Cd₅SSe₄ (space group I4̄m2) / PBEsol / calculated smallest direct gap: 0.554 eV
AgSe₂NbO₇ (space group Cmcm), point defect S_Se, 1 in 8 / r²SCAN+rVV10 (remark: doubtful: it includes the strain energy of another functional's geometry) / substitution energy: -0.97 eV
PbLi₂K₂O₄ (space group C2/m), point defect v_K[0], 27-atom cell, from the pure elements / LDA (remark: doubtful: it includes the strain energy of another functional's geometry) / formation energy: 3.99 eV
orthorhombic perovskite AlScO₃, point defect Co_Al, 1 in 8 / HSE06 / lattice constant a: 5.214 Å / lattice constant b: 7.199 Å / lattice constant c: 4.923 Å / mean distance from the doped site to its 6 nearest neighbours: 1.908 Å / change in volume per atom: -0.092 %
Nb₈As₃P₅ (space group Amm2) / r²SCAN / lattice constant a: 3.379 Å / lattice constant b: 6.776 Å / lattice constant c: 23.18 Å
SrCa3Mg (space group Pm-3m), Zn substituting for Mg, 1 in 6 / r²SCAN / density of states within about 0.4 eV of the Fermi level: 0.989 states/eV per atom
SnCr₄S₈ (space group F4̄3m), (001) surface, 5.0 Å film / LDA / density of states within about 0.2 eV of the Fermi level: 0.552 states/eV per atom / spin polarisation near the Fermi level: 87.41 % / largest spin moment on one atom: 2.898 μB
AlGaAu₂Ba (space group I4̄m2) / PET-OMAD-S (machine-learned potential) / volume: 22.4 Å³ per atom